SevenNet-0 (machine-learned potential) gives ZrTi2MoSi8 in C222 a Voigt–Reuss–Hill shear modulus of 52.51 GPa and a VRH-averaged elastic modulus E of 140.9 GPa. rev-vdW-DF2 predicts that Ga3B3N5Sb in P3m1 has a formation enthalpy of 0.3 eV atom⁻¹. r2SCAN+rVV10 predicts that TaWS2Se2 in P3m1 has a DOS within ~0.2 eV of EF of 0.403 states/eV per atom. PBEsol predicts that CsLiPb2Cl6 in P4/mmm has an electron effective mass of 0.32 m₀. LDA gives a sheet of WVS4 an E_vac − EF of 6.2 eV. PET-MAD-S 1.6 (machine-learned potential) predicts that Na2PdAgF6 in Fm-3m has a formation enthalpy of -1.9 eV atom⁻¹. PBEsol predicts that GaAl3O6 in R-3 ([0001] axis strained uniaxially by +1.5%) has an average lateral strain of -0.202 %. PBE predicts that S in P3_121 (remark: doubtful: it relaxed to a cell whose proportions differ from the given one's by over 8%) has a harmonic mean of the directional hole effective masses of 1.652 m₀. PBE gives SnPb2S3 in I4/mmm ([001] axis strained uniaxially by +0.75%) an average lateral strain of -0.079 %. r2SCAN+D3(BJ) predicts that Ga3AlSb4 in P-4m2 has an average volume per atom of 29 Å^3/atom. PBE gives In3AlGa2Sb6 in P31m a formation enthalpy of -0.1 eV atom⁻¹. PBEsol gives Sb2GaAs3 in P3m1 (fixed In2GaAs3 cell) an average distance from each atom to its closest neighbor of 2.711 Å and a ⟨d⟩ from the Sb site to its 4 NNs of 2.812 Å. rev-vdW-DF2 gives LiSbO2 in P4mm ([110] axis strained uniaxially by +1.6%) a cell length a of 3.829 Å, a mass density of 4.584 g/cc, an average distance from each atom to its closest neighbor of 2.007 Å, a shortest Sb nearest-neighbour distance of 2.117 Å, a maximum first-shell bond length around antimony of 2.117 Å and an average lateral strain of -0.981 %. r2SCAN predicts that Co2Si2O7 in C2/c has a magnetization M of 0.0 μB per atom. GW (G0W0@PBE) predicts that C5Si in P3m1 has a theoretical band gap of 2.1 eV. LDA+SOC predicts that B2 NiMn has a DOS within ~0.2 eV of EF of 0.864 states/eV per atom, a mean carrier speed at the Fermi energy of 2.756 10⁵ m/s and a highest spin magnetic moment among all atomic sites of 3.308 μ_B.